Calculated properties

wurtzite CdO was studied in PBEsol, where its lowest optical phonon frequency at Γ (imaginary shown as negative) equals 54.72 1/cm, its average lattice thermal conductivity at 300 K equals 13.92 W/(m K), its in-plane (⊥ c) lattice thermal conductivity at 300 K equals 12.25 W/(m K), its c-axis lattice thermal conductivity at 300 K equals 17.25 W/(m K) and its average κL at 300 K (isotopically pure) equals 14.43 W/(m K).

Within PBEsol+D3(BJ), AgIn2BiS2 (I-4m2) is found to have a V/N of 27 Å³ per atom.

Within PET-OMat-S (machine-learned potential), Mg4SSe3 (Pm-3m) (-1.5% uniaxial strain along [001]) is found to have an E(ε) − E(0) of 1.532 meV per atom and an axial stress under uniaxial loading (tensile positive) of -1.668 GPa.

Within HSE06, Mg₂Hg₂TeSe₃ (Cm) is found to have a maximum zone-centre vibrational frequency of the computational cell of 285.8 1/cm and a mixing energy relative to MgHgSe₂ and MgHgTe₂ in the Cm structure of 11.04 meV per atom.